First-principles data

When the Sn-Lu pair (Sn_Hf–Lu_Hf) in monoclinic HfO₂ (charge -1, atom: Lu with 7 O at 2.15 to 2.35 Å, part of the defect) is calculated with r²SCAN, the Bader charge of Lu (ground state) is 2.21 e.